{"formula": "NiCoIrSi6", "sg": "Imm2, #44", "case": "V_Si⁰ (next to 1 Co, 1 Ir, 2 Ni and 6 Si), 36-atom simulation cell, with respect to the elemental phases", "xc": "PET-OMat-S (machine-learned potential)", "defect formation energy [eV]": 1.7}
{"formula": "Si3CGe2", "sg": "P3m1, #156", "case": "V_C⁰ (4-fold site), 36-atom simulation cell, with respect to the elemental phases", "xc": "PBE", "remark": "doubtful: a reported test of magnetic order or of stability may not show what is said of it", "defect formation energy [eV]": -2.0}
{"formula": "Ga3ScC3", "sg": "P6_3/mmc, #194", "case": "H_i⁰, 56-atom simulation cell, with respect to the elemental phases", "xc": "r2SCAN", "remark": "doubtful", "defect formation energy [eV]": 0.9}
{"formula": "fluorite-type Al2Cu", "sg": "Fm-3m", "case": "neutral C interstitial, 24-atom cell, Al-rich", "xc": "PBEsol", "defect formation energy [eV]": 2.9}
{"formula": "ordered Mg0.5Cd0.5Te", "sg": "P3m1, #156", "case": "Cd_Mg⁰, 36-atom simulation cell, with respect to the elemental phases", "xc": "PBEsol", "defect formation energy [eV]": 0.9}
{"formula": "Sn3Si4", "sg": "Cm, #8", "case": "O_i⁰, Si-rich environment, 42 atoms per supercell", "xc": "SevenNet-l3i5 (machine-learned potential)", "defect formation energy [eV]": -3.1}
{"formula": "Ta4As3P", "sg": "C2", "case": "neutral Ta vacancy (site 2 of 3), 32-atom cell, from the pure elements", "xc": "PET-MAD-S 1.6 (machine-learned potential)", "defect formation energy [eV]": 2.0}
{"formula": "NiMnP", "sg": "P-62m, #189", "case": "V_Ni⁰, 27-atom simulation cell, with respect to the elemental phases", "xc": "PET-OMat-S (machine-learned potential)", "defect formation energy [eV]": 1.0}
{"formula": "Pb3MgI8", "sg": "P2/m, #10", "case": "H_i⁰, 24-atom simulation cell, with respect to the elemental phases", "xc": "PBE+rVV10L", "remark": "doubtful: it includes the strain energy of another functional's geometry", "defect formation energy [eV]": 2.1}
{"formula": "Ag3Na3O2I2", "sg": "P-4m2, #115", "case": "O_i⁰, 30-atom simulation cell, with respect to the elemental phases", "xc": "PBE", "remark": "doubtful: it includes the strain energy of another functional's geometry", "defect formation energy [eV]": 0.7}
{"formula": "SnAu", "sg": "Cmcm, #63", "case": "Au_Sn⁰, -1.5% biaxial (11-20) strain, 32-atom supercell, Sn-rich conditions", "xc": "PBEsol", "remark": "doubtful", "defect formation energy [eV]": 1.2}
{"formula": "HfTiSi4", "sg": "Amm2", "case": "neutral Hf vacancy, 30-atom cell, from the pure elements", "xc": "MACE-MPA-0 (machine-learned potential)", "defect formation energy [eV]": 3.5}
{"formula": "rock salt MgSe", "case": "V_Se⁰, Se-rich environment, 54 atoms per supercell", "xc": "r2SCAN", "defect formation energy [eV]": 4.5}
{"formula": "FeB-type TiSi", "sg": "Pnma", "case": "neutral Si vacancy, 32-atom cell, Si-rich", "xc": "PBEsol", "defect formation energy [eV]": 3.1}
{"formula": "Al3InPAs2Sb", "sg": "Amm2", "case": "neutral Sb-on-P antisite, 32-atom cell, from the pure elements", "xc": "PBEsol", "defect formation energy [eV]": 1.1}
{"formula": "Ge3Sn2SiN8", "sg": "Pm, #6", "case": "H_i⁰, 28-atom simulation cell, with respect to the elemental phases", "xc": "PBEsol", "defect formation energy [eV]": 0.9}
{"formula": "ZnCdGe2O6", "sg": "R3, #146", "case": "V_Cd⁰, 40-atom simulation cell, with respect to the elemental phases", "xc": "PBE", "defect formation energy [eV]": 5.1}
{"formula": "Zn2Hg2CdTe5", "sg": "Cm, #8", "case": "Hg_Zn⁰ (site 2 of 2), 30-atom simulation cell, with respect to the elemental phases", "xc": "LDA", "defect formation energy [eV]": 0.5}
{"formula": "2H-PbI2", "case": "Cu_i⁰, -3% biaxial (0001) strain, 27-atom supercell, Pb-rich conditions", "xc": "rev-vdW-DF2", "remark": "doubtful", "defect formation energy [eV]": 1.7}
{"formula": "Sr3ZrTi2O9", "sg": "P-3m1", "case": "neutral Sr vacancy (site 2 of 2), 30-atom cell, from the pure elements", "xc": "MACE-MPA-0 (machine-learned potential)", "defect formation energy [eV]": 7.9}
{"formula": "Nb3S4", "sg": "P6_3/m, #176", "case": "V_Nb⁰, S-rich environment, 28 atoms per supercell", "xc": "MACE-MPA-0 (machine-learned potential)", "defect formation energy [eV]": -0.3}
{"formula": "TiSiO4", "sg": "P-6m2, #187", "case": "V_O⁰ (next to 2 Si), 36-atom simulation cell, with respect to the elemental phases", "xc": "MACE-MPA-0 (machine-learned potential)", "defect formation energy [eV]": 5.5}
{"formula": "Ga2InPSb2", "sg": "P3m1, #156", "case": "V_P⁰, 24-atom simulation cell, with respect to the elemental phases", "xc": "PBE", "remark": "doubtful", "defect formation energy [eV]": 1.8}
{"formula": "BiSb3SeTe5", "sg": "Cm, #8", "case": "V_Te⁰ (site 3 of 5), 30-atom simulation cell, with respect to the elemental phases", "xc": "LDA", "remark": "doubtful: it includes the strain energy of another functional's geometry", "defect formation energy [eV]": 1.6}
{"formula": "ScAl2GaO6", "sg": "R3", "case": "neutral Sc-on-Ga antisite, 40-atom cell, from the pure elements", "xc": "r2SCAN", "defect formation energy [eV]": -4.1}
{"formula": "Ti4HfC2N3", "sg": "Cm, #8", "case": "V_Ti⁰ (site 1 of 4), 30-atom simulation cell, with respect to the elemental phases", "xc": "PET-OMat-S (machine-learned potential)", "defect formation energy [eV]": 4.6}
{"formula": "WIrO4", "sg": "I41md", "case": "neutral Ir-on-W antisite, 24-atom cell, from the pure elements", "xc": "r2SCAN", "defect formation energy [eV]": 2.5}
{"formula": "A15 Nb3Ge", "case": "V_Ge⁰, Ge-rich environment, 32 atoms per supercell", "xc": "MACE-MPA-0 (machine-learned potential)", "defect formation energy [eV]": 4.0}
{"formula": "Mg2KRbF6", "sg": "P4/mmm, #123", "case": "K_Mg⁰, 30-atom simulation cell, with respect to the elemental phases", "xc": "PBE+D3(BJ)", "remark": "doubtful: it includes the strain energy of another functional's geometry", "defect formation energy [eV]": 7.7}
{"formula": "In3GaSe3S", "sg": "P3m1", "case": "neutral Ga interstitial, 32-atom cell, from the pure elements", "xc": "r2SCAN+D3(BJ)", "defect formation energy [eV]": 1.7}
{"formula": "ordered MoS1.5Se0.5", "sg": "P3m1, #156", "case": "Mo_S⁰ (site 3 of 3), 24-atom simulation cell, with respect to the elemental phases", "xc": "PBEsol", "remark": "doubtful: it includes the strain energy of another functional's geometry", "defect formation energy [eV]": 5.4}
{"formula": "MgCuAl4O8", "sg": "F-43m", "case": "neutral O vacancy (next to 3 Al and 1 Cu), 28-atom cell, from the pure elements", "xc": "MACE-MPA-0 (machine-learned potential)", "defect formation energy [eV]": 4.3}